First-principles data

Calculations on SnGe4C (space group P3m1, trigonal) with PBEsol yield a density of states within about 0.2 eV of the Fermi energy of 0.194 states/eV per atom.
Calculations on a two-dimensional structure of monoclinic molybdenum(IV) telluride (N = 2 layers) with r2SCAN+D3(BJ) (remark: doubtful: the average over energy may be far from the value at the Fermi level itself, and can even change the other way) yield a density of states within about 0.2 eV of the Fermi energy of 0.198 states/eV per atom.
Calculations on the PtAl(1 0 1) surface (space group P4/mmm, tetragonal) (film 12.8 angstroms in thickness) with LDA yield a density of states within about 0.2 eV of the Fermi energy of 0.281 states/eV per atom.
Calculations on the VTaC2(1 1 0) surface (space group P4/mmm, tetragonal) (film 8.6 angstroms in thickness) with r2SCAN+SOC yield a density of states within about 0.2 eV of the Fermi energy of 0.543 states/eV per atom.